DFT results

Compound; Symmetry; Functional; ρ [g/cc]; Cohesive energy Ec [eV/atom]; Fermi-level density of states [per eV per atom]
TiRuSi; No. 189; r²SCAN; 6.91; 6.10; 0.565